Calculated properties

optB88-vdW//rev-vdW-DF2 run on the reaction CHCHCHCC* → CHCHCH* + C2* on Al-terminated RuAl(100) (remark: not checked against measurements) finished: energy change of the surface reaction, each species adsorbed on its own = 0.24 eV
PBE0-D3(BJ) on r2SCAN+rVV10 geometries run on silicon oxycarbide (amorphous, 9 at% C, 0 at% H, model formula Si42C10O64), reaction Si-O + NH3 → Si-NH2 + H-O of one molecule with one Si-O bond, at one 1.67 Å bond picked for a low transition state, with the attacked Si bonded to 4 O, and the leaving O to 2 Si at an angle of 158° to the bond (remark: the same calculation in r2SCAN+rVV10 missed its lab check on reaction energies; the glass is a bond-switching model) finished: net reaction energy E_rxn (reference: molecule in vacuum and empty glass matrix, negative values favorable) = -0.81 eV
rev-vdW-DF2 run on the reaction CH4* → CH3* + H* on Ru(10-15) (remark: not checked against measurements) finished: energy change of the surface reaction, each species adsorbed on its own = -0.51 eV
rev-vdW-DF2 run on surface reaction cyclo[C(CH3)CH2CH2CH2CHCH](ads) → cyclo[C(CH3)CH2CH2CHCHCH](ads) + H(ads) on Mo(110) (remark: not checked against measurements) finished: energy change of the surface reaction, each species adsorbed on its own = -0.63 eV
HSE06-D3(BJ)//r2SCAN+rVV10 run on a-Si3N4 slab terminated by NH2 (4.3 nm⁻²) and NH (4.3 nm⁻²), reaction N-H* + SiH2(NEt2)2 → N-SiH2(NEt2)* + HNEt2 (SiH2(NEt2)2 = bis(diethylamino)silane), 2.33 nm² cell (remark: not checked against measurements; its edge-sharing tetrahedra may be unusually reactive; one patch of a glass that a learned potential made; the slab has a lower form) finished: reaction energy with the products still adsorbed, referenced to the separated reactants = -1.08 eV, overall reaction energy, separated reactants to separated products = -0.70 eV, by-product desorption energy = 0.39 eV
r2SCAN+rVV10//rev-vdW-DF2 run on the reaction Ir(CH2CHCH2)2* → Ir(CH2CHCH2)* + CH2CHCH2* on Ir(211) (remark: this method puts whole depositions too far uphill) finished: energy change of the surface reaction, each species adsorbed on its own = -0.77 eV
rev-vdW-DF2 run on surface dissociation step AlClF* + * → AlF* + Cl* on Al/Ni-terminated NiAl(110) (remark: this method puts whole depositions too far uphill) finished: energy change of the surface reaction, each species adsorbed on its own = 0.56 eV
optB88-vdW//rev-vdW-DF2 run on reaction Ta(N(CH3)2)4(NH2)* → Ta(N(CH3)2)4(NH)* + H* on N-terminated ε-TaN(10-11) (remark: this method puts whole depositions too far uphill) finished: energy change of the surface reaction, each species adsorbed on its own = -1.52 eV
RPBE//r2SCAN+rVV10 run on bare Cu(111) facet, reaction MoO2Cl* → MoO2* + Cl* (further dissociation; following MoO2Cl2 → MoO2Cl* + Cl*; the grafted Mo is bonded to three Cu of the surface), 0.88 nm² cell (remark: not checked against measurements) finished: reaction energy, E(products) − E(reactants) = 1.02 eV
HSE06-D3(BJ)//r2SCAN+rVV10 run on methylated a-SiO2 representing SiOCH, with surface densities of 2.8 nm⁻² for Si-CH3 and 1.4 nm⁻² for OH, reaction Ru(chd)(CO)3 → Ru(chd)(CO)2* + CO (Ru(chd)(CO)3 = tricarbonyl(1,3-cyclohexadiene)ruthenium) at a full inhibitor layer of acetic acid (bound by AcOH + OH* → C2H3O2* + H2O; 0.7 per nm²), 1.45 nm² cell (remark: not checked against measurements; one patch of a glass that a learned potential made; the slab may have a lower form) finished: reaction energy with the products still adsorbed, referenced to the separated reactants = 0.62 eV, overall reaction energy, separated reactants to separated products = 0.88 eV
HSE06-D3(BJ)//r2SCAN+rVV10 with a ωB97M-V cluster correction run on otherwise H-covered Si(110), reaction SiCl2(g) → SiCl2* (addition to dangling bonds; the Si atom bridges the two sites) at two bonded surface atoms (bare Ge and bare Ge), 1.25 nm² cell (remark: not checked against measurements) finished: energy of the product relative to the separated reactants = -1.65 eV
r2SCAN+rVV10 run on bare C54-TiSi2(001) slab, reaction Hf(NO3)4 → HfN3O10* + NO2* (in which further bonds part too), 1.57 nm² cell (remark: not checked against measurements; a structure isn't fully relaxed; other bonds change too; the slab has a lower form) finished: energy change from isolated reactants to adsorbed products, surface annealed = -10.12 eV
RPBE//r2SCAN+rVV10 run on H-terminated Ge(001)-(2×1) except at the reaction site, reaction GeH3* → GeH* + H2(g) (elimination from an adsorbed fragment; the group's H leaves with one of its own H atoms) at the two atoms of one dimer (Ge-GeH3 and Ge-H), 2.56 nm² cell (remark: not checked against measurements; the surface rearranged as it relaxed) finished: reaction energy to the separated products = 1.20 eV, reaction energy ΔE before by-product desorption, products adsorbed = 1.20 eV, product desorption energy = 0.00 eV
optB88-vdW//rev-vdW-DF2 run on H abstraction from adsorbed cyclo[C(CH2CH3)CH2CH2CH2CH] giving adsorbed cyclo[C(CH2CH3)CH2CH2CHCH] and adsorbed H on Ru/Si-terminated CsCl-type RuSi(110) (remark: not checked against measurements) finished: energy change of the surface reaction, each species adsorbed on its own = 0.34 eV
RPBE//rev-vdW-DF2 run on splitting of the adsorbed acetylacetonate complex NiO(acac) into surface-bound Ni(acac) and O species on Ni(111), acac: acetylacetonate (remark: this method puts whole depositions too far uphill) finished: energy change of the surface reaction, each species adsorbed on its own = -0.76 eV
rev-vdW-DF2 run on OOH(a) → O2(a) + H(a) on the Rh(111) facet (remark: not checked against measurements; a bond is so stretched that an adsorbate may be little more than its pieces) finished: energy change of the surface reaction, each species adsorbed on its own = -0.44 eV